Simulation summary

| crystal | symmetry | system | theory | remark | surface energy per unit area [J/m2] |
|---|---|---|---|---|---|
| NaPF$_6$ | #225 | (001) surface plane, film 11.7 angstroms in thickness | PBE | doubtful: it includes the strain energy of another functional's geometry | 0.2 |